{"formula": "Al₄GeC₄", "sg": "P6₃mc", "xc": "DFT-HSE06", "magnetic moment [μB/atom]": 0.00}
{"formula": "Ta2FeAl3", "sg": "P63/mmc", "xc": "DFT-r2SCAN", "modulus of rigidity (G) [GPa]": 124, "elastic modulus (E) [GPa]": 299}